When Nb₃Si₂ in P4/mbm (r2SCAN structure) is calculated with PBEsol + Boltzmann transport with a constant relaxation time (remark: the same calculation in r2SCAN missed its lab check on Hall coefficients for a constant mean free path), the ordinary Hall coefficient for B ∥ a and ω_cτ ≪ 1 at 295 K (R_H < 0 for electrons) is -4.13 ×10⁻¹⁰ m³/C, the ordinary weak-field Hall coefficient at 295 K with the field along the c axis (negative for electron-like carriers) is -5.22 ×10⁻¹⁰ m³/C and the 295 K ordinary Hall coeff. (low field, avg. over directions, − for electrons, + for holes) is -4.49 ×10⁻¹⁰ m³/C.